Compound & System & Method & Remark & Highest occupied level of the slab (before the step, relative to vacuum) [eV] & Lowest unoccupied level of the slab (before the step, relative to vacuum) [eV] \\
\hline
a-SiO$_{2}$ (4.1 Si-CH$_{3}$/nm²) & etch step (*O)3Si(CH3) + HF(g) + HF(g) → (*O)2SiF(CH3) + *OH + HF(g) (HF breaking the Si-O back bond, with a second HF as the proton's relay), initial d(Si-O) = 1.62, 1.64, 1.67 Å and d(Si-C) = 1.85 Å at the reacting Si, 1.62 Å bond broken, cell area 1.45 nm² & r²SCAN+rVV10 & one patch of a glass that a learned potential made; one site of one small amorphous model & -7.25 & -1.11 \\